Computed values

[r²SCAN+rVV10] reorganized amorphous Ta2O5 surface with OH termination after HCl adsorption to a coverage of 4.7 nm⁻², surface area of 1.27 nm² per cell (remark: a rebuilt layer, which a real surface needn't reach; from a provisional projection; one patch of a glass that a learned potential made; the starting surface has a lower form): mean H-O ICOHP for added H bonded to 1 O = -8.91 eV, mean hydrogen–oxygen bond order (ICOBI) for added hydrogen bound to 1 O = 0.71